Computed values

r2SCAN run on amorphous Cu50Ta50 with one Ta atom replaced by Ga, mean value over the sites sampled (remark: not checked against measurements; a learned potential made the glass; only 2 sites gave a value) finished: ΔE_sub, reference: bulk Ga, bulk Ta = -0.27 eV
B3LYP-D4/C-PCM run on second transition state in the aqueous cleavage of the Zn-O bond of Zn(OH)(H2O)2-OIn(OH)2(H2O) (a cluster model of an oxide of In, Ga, Zn or Sn, such as IGZO or ITO) by oxalic acid, 3 further explicit waters, etchant at 1 mol/L, a path on which the metal first binds the new group; at this point: Zn-O forms finished: imag. freq. (abs. value) = 61 cm⁻¹, d(Zn–O) of the forming bond = 2.665 Å
HSE06 run on MgZn7Se8 (F-43m), Cr_Mg defect, ordered alloy, chemical potentials referenced to the elemental phases (remark: a hybrid suits this metal reservoir poorly; not checked against measurements) finished: defect formation energy at mid-gap = 1.68 eV, energetically most favorable charge state, Fermi level halfway between VBM and CBM = 0.00 e, E_form at the VBM (q = +1) = 1.11 eV, E_form at the VBM (q = 0) = 1.68 eV, E_form at the VBM (q = -1) = 3.99 eV
r2SCAN ΔSCF on r2SCAN+rVV10 geometries run on bare β-Si3N4(0001), C atom (bonded to 2 C and Co) of intact adsorbed dicobalt hexacarbonyl tert-butylacetylene, coverage 0.67 per nm² (remark: not checked against measurements; the surface is metastable, as it has a lower form; partly dissociated, with a bond stretched by over 18%; at best metastable, as a reacted form is lower; a bond of the surface opens) finished: core-level C 1s binding-energy shift (relative to C bonded to 2 C and 2 Co in gaseous CCTBA) = -1.93 eV, initial-state part of the C 1s shift (relative to C bonded to 2 C and 2 Co in gaseous CCTBA) = -0.84 eV, final-state (screening) part of the C 1s shift (relative to C bonded to 2 C and 2 Co in gaseous CCTBA) = -1.09 eV
HSE06 run on 3C-silicon carbide, Ag_Si defect, 3C polytype, charge 0, spin 3/2, about Td symmetry, nucleus: Si with 4 C at 1.88 to 1.89 Å, 6.18 Å from the atom with the most spin, mean of 12 alike (remark: the isotropic part lacks core polarization) finished: eigenvalue of A(²⁹Si) closest to zero = -0.28 MHz, intermediate-magnitude principal value of the ²⁹Si hyperfine tensor = -0.34 MHz, ²⁹Si principal hyperfine coupling constant of largest magnitude = -1.32 MHz
G0W0@ωB97X-D3(BJ)//ωB97X-D3(BJ) run on gaseous SeMe(CF3), name: methyl(trifluoromethyl)selenium finished: binding energy of occupied level 7, counted from the highest, with levels of like energy grouped = 15.9 eV, binding energy of occupied level 8, counted from the highest, with levels of like energy grouped = 16.0 eV, binding energy of occupied level 9, counted from the highest, with levels of like energy grouped = 17.0 eV, binding energy of occupied level 10, counted from the highest, with levels of like energy grouped = 18.6 eV
r2SCAN run on PtAl2 (platinum dialuminide) (Fm-3m), Ni_Pt defect (remark: not checked against measurements) finished: solution energy of Ni relative to bulk Ni and bulk Pt = 1.64 eV
RPBE//rev-vdW-DF2 run on reaction Ru(C2H5)Cp(CO)2* + H* → Ru(C2H5)(CO)2* + CpH* on Ru(10-11) (remark: this method puts whole depositions too far uphill) finished: reaction energy at infinite separation of the adsorbed species = -0.85 eV
LAK on r2SCAN geometries run on InGaZnO4 (R3m) containing 1.4×10²¹ cm⁻³ of Lu_Ga defects (11.1% of Ga sites), non-SOC calculation, crystal with distinct Ga and Zn layers, ordered array of charge-neutral dopants, undoped lattice constants from r2SCAN (remark: the same calculation in HSE06 missed its lab check) finished: computed ΔE_g on doping (host-like band edges) = 0.100 eV
PBEsol on r2SCAN+rVV10 geometries run on shorted MIM capacitor with a monoclinic (P21/c) ZrO2(001) dielectric and Pt(110) electrodes, d = 8 cation planes, strain-clamped to the polar phase, the 2-fold a axis along the polar phase's long axis, fcc Pt coherently strained to it, sharp single-domain model (remark: not checked against measurements; the electrode is strained by up to 5.3%; an electrode reconstructed; an electrode reconstructed in the reference capacitor) finished: total energy of the capacitor minus that of its polar-film counterpart = -31 meV per formula unit, contribution of both interfaces and the field to the energy difference from the polar capacitor = 0.14 J m-2
harmonic transition-state theory on optB88-vdW//rev-vdW-DF2 run on the reaction NbCl5* + Si* → NbCl4* + SiCl* on Si-terminated NbSi2(10-12) precovered with 13.7 Si per nm², 1.53 nm² cell (remark: the same calculation in rev-vdW-DF2 missed its lab check on clean surfaces' barriers; a ligand has nearly left the adsorbed molecule; the surface itself rearranges; the layer has a lower arrangement that the search missed; may be too fast, as any rise to the separated fragments isn't counted) finished: log10 of the forward rate constant in s⁻¹ at 200 °C, per site at unit coverages = 4.8, log10 of the forward rate constant in s⁻¹ at 300 °C, per site at unit coverages = 6.2, log10 of the forward rate constant in s⁻¹ at 400 °C, per site at unit coverages = 7.2
PBEsol on HSE06 geometries run on beta-gallium(III) oxide, In_Ga-Ca_Ga complex, charge +1, spin 1, on the Ga site with 6 O at a mean 2.00 Å and the Ga site with 6 O at a mean 2.00 Å, about C1 symmetry, nucleus: Ga with 6 O at 1.93 to 2.07 Å, 5.26 Å from the atom with the most spin (remark: the isotropic part lacks core polarization) finished: A_iso(⁶⁹Ga) = -19.7 MHz, anisotropic part (A∥ − a_iso)/2 of the ⁶⁹Ga hyperfine interaction = -0.17 MHz
RPBE ΔSCF on r2SCAN+rVV10 geometries run on bare W(110) slab, C atom (in CO; bonded to O, and to 3 W of the surface) of reacted COS (split into CO (on W) and S (on W)), surface concentration Γ = 0.88 nm⁻² (remark: its lab check passed, but had no case like this; other products may be lower) finished: binding energy of the C 1s photoemission line (zero at the Fermi level, calibrated using one measured line) = 284.62 eV
ωB97X-D3(BJ) run on gaseous Hf(CH3)3Cp finished: electric dipole moment = 1.34 D
HSE06 on r2SCAN geometries run on GaN:Cl (P63mc, [Cl] = 1.2×10²¹ cm⁻³, 2.78% of N sites), periodically repeated neutral dopants, lattice constants fixed at the undoped r2SCAN values, no SOC (remark: not checked against measurements) finished: rigid-band E_F − E_CBM of the pure host at equal electron concentration = 1.807 eV, electronic density of states at E_F from the undoped band structure, rigidly filled with the same number of conduction electrons = 3.2e+21 per eV per cm³
r2SCAN on HSE06 geometries run on α-quartz germania, N_O-Al_Ge complex, charge +1, spin 1/2, about C1 symmetry, nucleus: Ge with 4 O at 1.71 to 1.77 Å, 4.21 Å from the atom with the most spin (remark: the sign means little, as η is near 1) finished: ⁷³Ge quadrupolar coupling constant = -22.3 MHz
DD-r2SCAN run on monoclinic hafnia, N_O-N_O complex, on O bonded to 3 Hf at 2.08 Å on average and O bonded to 3 Hf at 2.08 Å on average, magnetization 1 μB per cell at charge +3 and 2 μB per cell at charge +2, not the lowest-energy form at charge +2 (remark: it has rearranged away from the named sites; such barriers missed their lab check, and real ones can be far lower) finished: classical activation energy for electron capture at charge +3, from the CC diagram = 1.94 eV, E_b (Marcus), electron capture, q = +3 = 0.93 eV
HSE06 run on wurtzite AlN (P63mc), Tc on Al's site, net spin 4 μB at charge 0 and 5 μB at charge -1, in a metastable form at charge 0 (remark: such values missed their lab check) finished: E_rel (q = 0, from the q = -1 geometry) = 0.88 eV, Huang-Rhys parameter for charge state 0, from the relaxed geometry of charge state -1 = 20, ħΩ (charge 0, 0/-1 configuration coordinate) = 38 meV, E_rel (q = -1, from the q = 0 geometry) = 0.91 eV, Huang-Rhys parameter for charge state -1, from the relaxed geometry of charge state 0 = 21, ħΩ (charge -1, 0/-1 configuration coordinate) = 37 meV
harmonic transition-state theory on r2SCAN+rVV10//rev-vdW-DF2 run on reaction MoH2Cp2* → MoHCp2* + H* on Mo(110) precovered with 11.4 O per nm², lateral cell area: 1.75 nm² (remark: the same calculation in rev-vdW-DF2 missed its lab check on clean surfaces' barriers; an adsorbate's ring lies on the surface, and has nearly left its metal; the layer has a lower arrangement that the search missed; the barrier may be far too high, as the path may not begin at the reactant's lowest pose; the layer rearranges into a higher form than its reference, and a lower one may exist; only an estimate, as no saddle converged; may be too fast, as any rise to the separated fragments isn't counted) finished: log10 k_f(200 °C) in s⁻¹ = 5.2, log10 k_f(300 °C) in s⁻¹ = 6.6, log10 k_f(400 °C) in s⁻¹ = 7.6
r2SCAN+rVV10 run on monoclinic (P21/c) HfO2 where Al occupies 3.12% of the cation sites and H occupies 1.56% of the anion sites, fully relaxed Hf31AlO63H supercell, one special quasi-random structure finished: effective CN of H = 2.3, mean bond length at H sites = 2.109 Å
RPBE+D4 run on W at the coincidence interface of Ir(111) with two sheets of graphene, one solute atom per 0.83 nm², matched at 13:16 surface cells, rotated by 13.9°, graphene strained by -0.5% and -0.5% (remark: not checked against measurements; an idealized interface, with no sites tried inside the graphene) finished: ΔE_seg for the most stable segregation site, bulk Ir substitutional reference (negative = attractive) = -0.35 eV
r2SCAN run on IrAl (Pm-3m), Zn diffusing by the vacancy mechanism, replacing iridium, with an iridium-site vacancy as its partner (remark: this method missed its lab check; the ideal crystal is unstable in this method; an upper bound) finished: E_a for diffusion at constant c_v = 4.91 eV
PBEsol on r2SCAN geometries run on NbB2 (P6/mmm), Sb migration by the vacancy mechanism, on Nb's site, paired with a vacancy of Nb (remark: the same calculation in r2SCAN missed its lab check) finished: E_a for diffusion at constant c_v = 5.08 eV
r2SCAN run on a-In-Ga-O (cation ratio In:Ga = 2:1), O atom (bonded to 2 In and 1 Ga; 2.75 Å from the defect) at interstitial H (charge -1; as H on metal; nearest metals Ga at 1.7 Å, In at 1.9 Å, Ga at 3.0 Å, In at 3.2 Å and In at 3.4 Å) (remark: such values missed their lab check; a learned potential made the glass; the structure isn't a minimum in HSE06; usually not the lowest form at this charge) finished: ¹⁷O QCC (C_Q) = 5.63 MHz, EFG asymmetry parameter η = 0.76